Simulation summary

With PBE, we obtain for Sb substituting for Te in Cd2Zn2S3Te (P3m1) (1 in 4) (remark: doubtful: the moment doesn't fit the electron count, so bands are partly filled on this k-mesh) a calculated electronic gap between occupied and empty levels of 0.000 eV.
With PW91, we obtain for a Hf atom occupying an In lattice site ($\mathrm{Hf_{In}}$) (site 1 of 2) in monoclinic GaInP$_2$ (Cm) (16.7% Hf) a calculated electronic gap between occupied and empty levels of 0.000 eV.
With PBE, we obtain for a Ga atom occupying a Zn lattice site ($\mathrm{Ga_{Zn}}$) in tetragonal Zn$_4$RbAs$_3$ (P4/mmm) (6.25% Ga) a calculated electronic gap between occupied and empty levels of 0.000 eV.
Calculations on a neutral S interstitial in MoSeS (P-3m1) (under +3.6% of biaxial strain in the (0001) plane (on the ordered crystal's own axes), 24-atom cell) with LDA (remark: doubtful: the cells may differ in a second way, such as a distortion that only some of them made, so their differences needn't come from the stated change) yield a calculated electronic gap between occupied and empty levels of 0.000 eV.
With r2SCAN+rVV10, we obtain for an In atom occupying a Sn lattice site ($\mathrm{In_{Sn}}$) in triclinic SnPb$_2$Se$_3$ (P-1) (1 in 4) a calculated electronic gap between occupied and empty levels of 0.000 eV.
Calculations on a Bi atom occupying a S lattice site ($\mathrm{Bi_{S}}$) (site 4 of 5) in trigonal Hf$_3$S$_5$Se (P3m1) (5% Bi) with PBE+D3(BJ) yield a calculated electronic gap between occupied and empty levels of 0.000 eV.
With PBE, we obtain for a Te atom occupying an As lattice site ($\mathrm{Te_{As}}$) (site 1 of 2) in trigonal Al$_3$AsSb$_2$ (P3m1) (25% Te) a calculated electronic gap between occupied and empty levels of 0.000 eV.
With r2SCAN, we obtain for marcasite-type RuSb2 (Pnnm) (under +0.8% of biaxial strain in the (001) plane) a calculated electronic gap between occupied and empty levels of 0.193 eV.
Calculations on a neutral native Ge interstitial ($\mathrm{Ge_{i}}$) in rhombohedral TiMg$_2$GeO$_6$ (R3) (40-atom cell) with HSE03 yield a calculated electronic gap between occupied and empty levels of 2.583 eV.
Calculations on N substituting for O in CaCl2-type GeO2 (Pnnm) (under -1% of biaxial strain in the (100) plane, 1 in 16) with HSEsol yield a calculated electronic gap between occupied and empty levels of 2.818 eV, a net spin magnetisation per cell of 1 Bohr magnetons and a largest local magnetic moment (spin contribution) of 0.626 Bohr magnetons.
Calculations on a Bi atom occupying a Mo lattice site ($\mathrm{Bi_{Mo}}$) (next to 1 S and 5 Te) in monoclinic MoSTe (Cm) (12.5% Bi) with LDA yield a calculated electronic gap between occupied and empty levels of 0.000 eV.
With PBEsol, we obtain for rhombohedral GaInN$_2$ (R3m) a calculated electronic gap between occupied and empty levels of 0.182 eV.
Calculations on a Ga atom occupying a Sn lattice site ($\mathrm{Ga_{Sn}}$) (site 3 of 4) in monoclinic SnSi$_2$ (Cm) (1 in 12) with PBE yield a calculated electronic gap between occupied and empty levels of 0.000 eV.
With HSE06, we obtain for a Sb atom occupying a Pb lattice site ($\mathrm{Sb_{Pb}}$) in rock-salt lead(II) telluride (Fm-3m) (25% Sb) a calculated electronic gap between occupied and empty levels of 0.000 eV.
With B3LYP, we obtain for a Pb atom occupying an In lattice site ($\mathrm{Pb_{In}}$) in tetragonal AlInN$_2$ (I-42d) (1 in 8) a calculated electronic gap between occupied and empty levels of 0.000 eV.
Calculations on a neutral Si vacancy ($\mathrm{V_{Si}}$) (site 2 of 3) in tetragonal GeSi$_9$ (I-4) (40-atom cell) with r2SCAN yield a calculated electronic gap between occupied and empty levels of 0.000 eV.